DFT results

Task: estimate the GGA-PBEsol result for K5LiSe3 in #189.
Answer: density ρ 2.357 g/cm^3, mean nearest-neighbour distance 2.912 Å, unit cell dimension a 8.671 Å, c-axis lattice parameter 4.754 Å and ⟨dNN⟩ (Li site, 3-fold coordination) 2.479 Å